Q: What does r2SCAN+rVV10 give for SnBiAs2 (R3m, #160)?
A: The Re(ε) at 633 nm is 3.4 and the optical dielectric constant (imaginary part, 633 nm) is 27.

Task: estimate the r2SCAN meta-GGA result for SrPtSn2 (P21/m).
Answer: average Sr Bader charge 1.42 e, average Pt Bader charge -1.45 e and average Sn Bader charge 0.01 e

Q: What does r2SCAN+rVV10 shifted to the HSE06 gap give for SrThP2 (R-3m, #166)?
A: The refractive index extrapolated to infinite wavelength is 3.26, the high-frequency relative permittivity is 10.6, the real refractive index (589 nm) is 3.34, the Δn (long-wavelength limit) is 0.244, the optical birefringence at 589 nm is 0.434 and the photon energy at which the direct absorption coefficient reaches 1 μm⁻¹ is 1.21 eV.

Task: estimate the r2SCAN meta-GGA result for Fe2Pd5Pt (Pbam, #55).
Answer: V/N 14.4 Å^3/atom

Task: estimate the r2SCAN meta-GGA result for Sc3Hf4Zr2 (P-1).
Answer: resistivity–mean free path product along the worst axis 35.7 ×10⁻¹⁶ Ω m²

Q: What does r2SCAN meta-GGA give for BaPtGaSn2 (I4mm)?
A: The first-neighbor distance r(Pt–Ga) is 2.48 Å, the first-neighbor distance r(Pt–Sn) is 2.70 Å and the first-neighbor distance r(Ba–Ga) is 3.52 Å.

Q: What does r2SCAN+rVV10 give for C10H12N4O5S2Zn (C2/c, #15)?
A: The m_e* (6° from [001]) is 1.7 m0, the m_e* (6° from a*) is 4.3 m0 and the electron m* (∥ b) is 7.2 m0.

Task: estimate the r2SCAN+rVV10 result for Mg2Ga2Te5 (P-3m1, #164).
Answer: E_f -0.65 eV/atom

Task: estimate the r2SCAN+rVV10 result for Rb2PaI5Br (I4mm, #107).
Answer: largest sphere-integrated spin magnetic moment 0.98 Bohr magnetons

Q: What does r2SCAN+rVV10 give for zirconium(III) bromide (P63/mcm, #193)?
A: The bandgap pressure coefficient α_P is -73.7 meV/GPa, the calculated slope of E_g versus the natural logarithm of volume is 1.04 eV, the calculated dE_g^dir/d ln V is 0.31 eV, the d ln M/d ln V is 0.45 and the hydrostatic bulk modulus is 14.2 GPa.

Task: estimate the r2SCAN meta-GGA result for Pd3InO6 (Cmmm, #65).
Answer: avg. Bader vol. (Pd) 13.5 Å³, avg. Bader vol. (In) 11.8 Å³ and avg. Bader vol. (O) 10.6 Å³

Q: What does r2SCAN meta-GGA give for K5CdF8 (I-4, #82)?
A: The V/N is 15.9 Å^3/atom.